Calculated properties

r²SCAN-D4 on a saddle from the learned potential OrbMol-v2 run on gas-phase insertion Pt(CH3)3Cp + SiCl2 → Pt(SiCl2CH3)(CH3)2Cp (remark: not checked against measurements; DFT didn't confirm this saddle) finished: saddle-point electronic energy on the singlet PES relative to the reactant asymptote = 40.9 kJ mol⁻¹
PBEsol run on Lu-substituted wurtzite GaN (33.3% cation-site substitution), (0001) film at -1% biaxial strain, one quasi-random Ga32Lu16N48 cell, uniform polarization reversal through the layered hexagonal structure (remark: the same calculation in r2SCAN+rVV10 missed its lab check; real films switch at far lower fields) finished: intrinsic coercive field for forward switching, from the steepest slope of the energy path = 30.1 MV/cm, theoretical intrinsic coercivity from the steepest slope of the polarization-reversal path, backward = 30.3 MV/cm